First-principles data

- K2VBr6, (111)-oriented film, thickness ≈ 12 Å, indices referred to the ordered cell, Ag substituted for the outermost K: PBEsol mean nearest-neighbour (NN) spacing 2.581 angstrom, separation of the outermost nuclei along the surface normal 8.916 angstrom, nearest-neighbour separation between a substitutional atom and the host film 2.592 angstrom
- Sc3Mo4 [I4/mmm, #139], (100) surface plane, 6.3 Å thick layer: r2SCAN mean nearest-neighbour (NN) spacing 2.640 angstrom, slab thickness d between the centres of the outermost atoms 5.122 angstrom, minimum interatomic distance 2.404 angstrom